Simulation summary

orthorhombic Sr2IrAuAl4 (Amm2) was studied in DFT (r2SCAN), where its plasma energy equals 3.75 eV, its rms band velocity at the Fermi level equals 5.39 ×10⁵ m/s, its ρ0λ product equals 20.0 ×10⁻¹⁶ Ω m², its ωp,min equals 3.06 eV, its largest intraband plasma frequency equals 4.52 eV and its product of bulk resistivity and mean free path (ρ0λ) along the optimal axis equals 14.8 ×10⁻¹⁶ Ω m².
fluorite-type NbH2 (Fm-3m) was studied in DFT (r2SCAN), where its plasma energy equals 6.05 eV, its rms band velocity at the Fermi level equals 5.96 ×10⁵ m/s and its ρ0λ product equals 8.17 ×10⁻¹⁶ Ω m².
Within DFT (r2SCAN), orthorhombic La8InGa2 (Immm) is found to have a plasma energy of 2.36 eV, an rms band velocity at the Fermi level of 2.63 ×10⁵ m/s, a ρ0λ product of 24.8 ×10⁻¹⁶ Ω m², an ωp,min of 2.33 eV, a largest intraband plasma frequency of 2.38 eV and a product of bulk resistivity and mean free path (ρ0λ) along the optimal axis of 23.9 ×10⁻¹⁶ Ω m².
tetragonal FeRh4Zn2In (P4/mmm) was studied in DFT (r2SCAN), where its plasma energy equals 4.78 eV, its rms band velocity at the Fermi level equals 5.89 ×10⁵ m/s, its ρ0λ product equals 14.3 ×10⁻¹⁶ Ω m², its ωp,min equals 4.49 eV, its largest intraband plasma frequency equals 4.92 eV and its product of bulk resistivity and mean free path (ρ0λ) along the optimal axis equals 13.8 ×10⁻¹⁶ Ω m².
rhombohedral La6RuPdPt2 (R3) was studied in DFT (r2SCAN), where its plasma energy equals 2.08 eV, its rms band velocity at the Fermi level equals 2.49 ×10⁵ m/s, its ρ0λ product equals 31.9 ×10⁻¹⁶ Ω m², its ωp,min equals 2.01 eV, its largest intraband plasma frequency equals 2.22 eV and its product of bulk resistivity and mean free path (ρ0λ) along the optimal axis equals 26.9 ×10⁻¹⁶ Ω m².
TiNi2Al3 (P4/mmm) was studied in DFT (r2SCAN), where its plasma energy equals 4.33 eV, its rms band velocity at the Fermi level equals 4.49 ×10⁵ m/s, its ρ0λ product equals 12.5 ×10⁻¹⁶ Ω m², its ωp,min equals 3.98 eV, its largest intraband plasma frequency equals 4.50 eV and its product of bulk resistivity and mean free path (ρ0λ) along the optimal axis equals 11.0 ×10⁻¹⁶ Ω m².
SrLaZn2 (P4/mmm) was studied in DFT (r2SCAN), where its plasma energy equals 3.56 eV, its rms band velocity at the Fermi level equals 4.54 ×10⁵ m/s, its ρ0λ product equals 19.9 ×10⁻¹⁶ Ω m², its ωp,min equals 3.33 eV, its largest intraband plasma frequency equals 3.98 eV and its product of bulk resistivity and mean free path (ρ0λ) along the optimal axis equals 17.1 ×10⁻¹⁶ Ω m².
Within DFT (r2SCAN), Y3Au4Zn4 (Immm) is found to have a plasma energy of 4.75 eV, an rms band velocity at the Fermi level of 6.00 ×10⁵ m/s, a ρ0λ product of 13.7 ×10⁻¹⁶ Ω m², an ωp,min of 3.68 eV, a largest intraband plasma frequency of 5.24 eV and a product of bulk resistivity and mean free path (ρ0λ) along the optimal axis of 11.0 ×10⁻¹⁶ Ω m².